## TaTi5C6 in P-3m1
PBEsol+SOC results
remark: doubtful: it includes the strain energy of another functional's geometry
ΔH_f: -0.88 eV atom⁻¹

## trigonal CdSn₂Se₂Te in P3m1, -3% biaxial strain in the (0001) plane
HSE06 hybrid DFT results
density of states N(E) averaged over approximately E_F ± 0.2 eV: 0.035 states/eV per atom
total energy per atom referenced to zero strain: 12.75 meV atom⁻¹
mean biaxial stress (tension positive): -2.468 GPa

## monoclinic MoP₂ (molybdenum phosphide) in C2/m, at 12 GPa
DFT (PBEsol) results
density of states N(E) averaged over approximately E_F ± 0.2 eV: 0.186 states/eV per atom

## trigonal SrMgCdH₆ (strontium magnesium cadmium hydride) in P312
r2SCAN meta-GGA results
volume per atom: 13.6 Å3/atom